Compound; Space group; Theory; Remark; Energy relative to the composition-weighted average of BaCaGe₂O₆ and BaPbGe₂O₆ in their P4/mmm forms [meV per atom]
Ba2CaPbGe4O12; I4/mmm; revPBE; doubtful: it includes the strain energy of another functional's geometry; 2.804